First-principles data

With r²SCAN-L, we obtain for neutral interstitial selenium in Mo4SSe6Te (P3m1, no. 156) (vs. pure elements, 48 atoms/cell) (remark: doubtful: it includes the strain energy of another functional's geometry) a formation energy of 2.7 eV.